DFT results

r2SCAN gives a neutral Cu vacancy (site 3 of 3) in Ti5Cu3Al2 (space group P3m1) (40-atom cell) a density of states within about 0.4 eV of the Fermi energy of 0.787 states/eV per atom. HISS predicts that a neutral oxygen interstitial in BaBi4O6Br2 (space group I4/mmm) (26-atom host supercell) has a density of states within about 0.4 eV of the Fermi energy of 0.013 states/eV per atom. BEEF-vdW predicts that TiSn3SAsSe6 (space group Cm) (near pair) has a density of states within about 0.4 eV of the Fermi energy of 0.304 states/eV per atom. HSE06 gives VW2MoSi8 (space group P4/mmm) a density of states within about 0.4 eV of the Fermi energy of 0.180 states/eV per atom. PBEsol gives a neutral interstitial hydrogen atom in Ba4Ca3Mg (space group P4/mmm) (32-atom host supercell) a density of states within about 0.4 eV of the Fermi energy of 1.361 states/eV per atom. BLYP gives a neutral scandium vacancy (8-fold site) in Sc4Rh2CuZn (space group R-3m) (32-atom host supercell) a density of states within about 0.4 eV of the Fermi energy of 0.696 states/eV per atom. PBEsol gives neutral antisite lanthanum on the gallium sublattice in La5Ga2Sn (space group I4/mcm) (32-atom host supercell) a density of states within about 0.4 eV of the Fermi energy of 1.143 states/eV per atom. PBEsol gives Ta3Se4 (space group P63/m) a density of states within about 0.4 eV of the Fermi energy of 0.362 states/eV per atom, an arithmetic mean of the Voigt and Reuss shear moduli of 52.09 GPa, an E_Hill of 131.0 GPa, a second-order elastic constant C11 of 129.6 GPa, a second-order elastic constant C12 of 43.82 GPa and a second-order elastic constant C13 of 77.19 GPa. PBEsol predicts that substitutional bismuth on the arsenic site in CaMn2As2 (space group P-3m1) (1 out of 12) has a density of states within about 0.4 eV of the Fermi energy of 0.487 states/eV per atom, a total magnetization of the cell of 0.059 μB and a highest spin moment of any atom of 3.541 μB. GAM predicts that Pd2ZnIn (space group P4/mmm) has a density of states within about 0.4 eV of the Fermi energy of 0.375 states/eV per atom. HSE06 predicts that a neutral platinum vacancy (site 2 of 3) in ordered LaPt2Ge0.5Si1.5 (space group P-4m2) (30-atom host supercell) has a density of states within about 0.4 eV of the Fermi energy of 0.372 states/eV per atom. PBEsol predicts that substitutional molybdenum on the ruthenium site in Ba2MgRuO6 (space group Fm-3m) (1 out of 4) (remark: not the ground state) has a density of states within about 0.4 eV of the Fermi energy of 0.311 states/eV per atom, a spin polarization P close to the Fermi level of 64.26 %, a total magnetization of the cell of 5.948 μB and a highest spin moment of any atom of 1.022 μB. r2SCAN+rVV10 gives neutral antisite zirconium on the chromium sublattice in ZrTi3CrC5 (space group R3m) (40-atom host supercell) a density of states within about 0.4 eV of the Fermi energy of 0.227 states/eV per atom, a spin polarization P close to the Fermi level of 34.89 %, a total magnetization of the cell of 4.652 μB and a highest spin moment of any atom of 1.810 μB. HISS predicts that Cr5MnSi2 (space group P-4m2) has a density of states within about 0.4 eV of the Fermi energy of 0.430 states/eV per atom. r2SCAN+SOC gives a neutral strontium vacancy in ordered Sr0.5Ca0.5ZnSi (space group P-3m1) (24-atom host supercell) a density of states within about 0.4 eV of the Fermi energy of 0.388 states/eV per atom. r2SCAN gives a neutral Y vacancy in Y2PdGe2 (space group P4/mbm) (30-atom cell) a density of states within about 0.4 eV of the Fermi energy of 0.537 states/eV per atom. r2SCAN predicts that As substituting for Sb in TiCu2Sb (space group P4/mmm) (1 in 8) has a density of states within about 0.4 eV of the Fermi energy of 0.447 states/eV per atom. WC predicts that SrPdIn4 (space group P21/m) has a density of states within about 0.4 eV of the Fermi energy of 0.404 states/eV per atom. HSE06 gives a neutral interstitial hydrogen atom in Hf10PtSb5 (space group C2) (32-atom host supercell) a density of states within about 0.4 eV of the Fermi energy of 0.434 states/eV per atom. EV93 predicts that substitutional niobium on the iron site (8-fold site) in xifengite (Fe5Si3) (1 out of 20) has a density of states within about 0.4 eV of the Fermi energy of 0.815 states/eV per atom, a spin polarization P close to the Fermi level of -46.32 %, a total magnetization of the cell of 32.81 μB and a highest spin moment of any atom of 2.173 μB. HISS gives a neutral zinc vacancy (next to 1 Pt and 2 Zn) in Y2PtZn3 (space group Pmm2) (24-atom host supercell) a density of states within about 0.4 eV of the Fermi energy of 0.512 states/eV per atom. LDA predicts that YV6Sn6 (space group P6/mmm) has a density of states within about 0.4 eV of the Fermi energy of 0.610 states/eV per atom. r2SCAN+SOC gives a neutral platinum vacancy (site 1 of 3) in Y2RhPt5 (space group Pbam) (32-atom host supercell) a density of states within about 0.4 eV of the Fermi energy of 0.745 states/eV per atom. r2SCAN+rVV10 predicts that Mn5Ga6 (space group Immm) has a density of states within about 0.4 eV of the Fermi energy of 0.475 states/eV per atom, a spin polarization P close to the Fermi level of -25.47 % and a highest spin moment of any atom of 3.441 μB. HISS gives substitutional carbon on the nitrogen site (next to 6 Nb) in Nb3MoN4 (space group P-6m2) (1 out of 16) a density of states within about 0.4 eV of the Fermi energy of 0.188 states/eV per atom. PBEsol+SOC gives UAu2Al2 (space group Cmme) (remark: not the ground state) a density of states within about 0.4 eV of the Fermi energy of 1.437 states/eV per atom, a highest spin moment of any atom of 1.739 μB and a magnitude of the largest atomic orbital magnetic moment of 3.000 μB. LDA predicts that Nb2Mo8CuPtAl4 (space group Cm) has a density of states within about 0.4 eV of the Fermi energy of 0.602 states/eV per atom. rVV10 predicts that Nb3W9S16Cl2Te6 (space group P3) (near pair) has a density of states within about 0.4 eV of the Fermi energy of 0.292 states/eV per atom. PBEsol predicts that a neutral interstitial nitrogen atom in MgIrPtZn (space group F-43m) (32-atom host supercell) has a density of states within about 0.4 eV of the Fermi energy of 0.356 states/eV per atom. MS-PBEl predicts that a neutral tin vacancy in Rh6In3B2Sn2 (space group P-62m) (26-atom host supercell) has a density of states within about 0.4 eV of the Fermi energy of 0.466 states/eV per atom. r2SCAN predicts that Mn substituting for Ni in Ti2NiAu (space group P4mm) (1 in 8) has a density of states within about 0.4 eV of the Fermi energy of 0.773 states/eV per atom, a spin polarization P close to the Fermi level of -5.98 %, a total magnetization of the cell of 4.675 μB and a highest spin moment of any atom of 3.987 μB. r2SCAN+SOC predicts that substitutional silicon on the aluminum site (site 2 of 7) in MoAl4 (space group P1) (1 out of 24) has a density of states within about 0.4 eV of the Fermi energy of 0.274 states/eV per atom.